{"formula": "AlCl3 on amorphous HfO2 with fluorine at 6.7 per nm²", "case": "coverage 0.84 per nm², intact", "xc": "r2SCAN+rVV10", "remark": "one small patch, and a learned potential made the glass; the surface is metastable, as it has a lower form", "shortest Cl_ads–Hf_surf bond distance [Å]": 2.77, "shortest Al_ads–F_surf bond distance [Å]": 1.74, "largest-magnitude change in Al-Cl bond length on adsorption (signed) [Å]": 0.103}